Formula  Symmetry  Case  Functional  Remark  Result  expt.
tantalum tungsten carbide (TaWC2)  P-3m1, #164  -  PBE  -  lowest zone-centre optic mode frequency (negative when imaginary) 126.5 cm⁻¹  -
SSeZn2  P-4m2, #115  +2.4% isotropic strain within the (110) plane  PET-OMat-S+D3(BJ) (machine-learned potential)  -  volume per atom 21.4 Å³ per atom  -
iridium cobalt silicide (IrCoSi4)  R-3m, #166  under 2 GPa  r2SCAN  -  volume per atom 13.7 Å³ per atom  -
GeN4Sn2  P2_1/m, #11  +2% [001] uniaxial strain  r2SCAN  -  calculated energy gap 0.86 eV  -
HfZrO4  Pc  -  LDA  -  calculated energy gap 3.85 eV  -
tungsten molybdenum oxide (WMoO6)  P2_1, #4  -  PW91  doubtful  conduction-band effective mass 0.47 m0  -
cubic AlLaO3  Pm-3m, #221  +1.6% isotropic strain within the (001) plane  LDA  -  D_calc 6.627 g/cm^3; mean nearest-neighbour (NN) spacing 2.032 Å; shortest La–X distance (X in the first shell) 2.655 Å; longest La bond length in the first coordination shell 2.690 Å; strain perpendicular to the (001) plane -1.105 %  unstrained AlLaO3 (perovskite, R-3c): density = 6.532 g/cm³ (from unit-cell volume)
L11 CuPt  -  -  r2SCAN  doubtful  DOS within ~0.2 eV of EF 0.377 states/eV per atom  -
Cd2SSe  P-4m2, #115  -  r²SCAN+D3(BJ)  -  C33 69.17 GPa; C44 23.27 GPa; Poisson's ratio νH in the Hill approximation 0.379; longitudinal wave velocity of the polycrystalline aggregate 3.897 km/s; transverse sound velocity vt of the polycrystalline aggregate 1.720 km/s; Debye characteristic temperature from elastic data 193.7 K  -
β-quartz O2Si  -  -1.2% isotropic strain within the (11-20) plane  PBEsol  doubtful  hole effective mass (harmonic mean over directions) 2.428 m0  -
K2BiSbTe4  C2/m  -  PET-MAD-S 1.6 (machine-learned potential)  -  bulk modulus B 25 GPa  -
HfSSe  -  freestanding sheet  PBE  -  E_vac − E_CBM 5.14 eV  -
BiN2SbSr6  Fm-3m, #225  -  r2SCAN  -  volume per atom 28.3 Å³ per atom  -
Sb2Te3  R-3m  at 2 GPa  r²SCAN+D3(BJ)  doubtful: the gap is so narrow that the bands may be crossed or inverted  calculated lowest direct bandgap 0.018 eV  -
Ti-Al compound TiAl  I4_1/amd, #141  -  PBEsol  -  volume per atom 16.0 Å³ per atom  -
Al5SbAs4  R3m  -  PBEsol  -  hole effective mass (harmonic mean over directions) 0.267 m0  -